First-principles data

HSE06 gives monoclinic ScCsIBr3 (P2_1/c) a theoretical least direct gap of 4.18 eV, a theoretical band gap with spin-orbit coupling of 4.00 eV, a density of 3.43 g/cm³ and an energy above competing phases of 21 meV/atom.
r2SCAN gives orthorhombic Pd4Sr5S (Immm) a volume of 27.6 Å³/atom.
G₀W₀@r2SCAN (with r2SCAN's spin-orbit coupling added) predicts that LiBSe2 (I-42d) has a theoretical least direct gap by G0W0 with spin-orbit coupling of 3.34 eV and a theoretical excess of the least direct gap over the band gap by G0W0 with spin-orbit coupling of 0.00 eV.
r2SCAN+U predicts that K4Cu3O2(BO3) (Pnma) has a shear modulus of 12 GPa and a Young's modulus of 33 GPa.
Boltzmann equation in r2SCAN predicts that hexagonal Y2CF2 (P6_3mc) (temperature: 300) has a mean lattice thermal conductivity at 300 K by the Boltzmann equation in r2SCAN of 5.64 W/(m K), a mean width of the phonons, as a share of their frequency, in r2SCAN at 300 K of 2.2 % and a share of the lattice thermal conductivity that is tunnelling between modes at 300 K by the Boltzmann equation in r2SCAN of 13.67 %.
r2SCAN gives tetragonal Ti2O2F (I4/mmm) (spin-unpolarized) a volume of 10.3 Å³/atom.
r2SCAN predicts that the (010) surface plane of orthorhombic gallium (Ga) (Pnnm) has a surface energy of 0.51 J/m2. As measured, Ga (Cmce) has a mean surface energy of 0.77 J/m² (293 K).
r2SCAN+U gives cubic WNaK2F6 (Fm-3m) a bulk modulus of 48 GPa.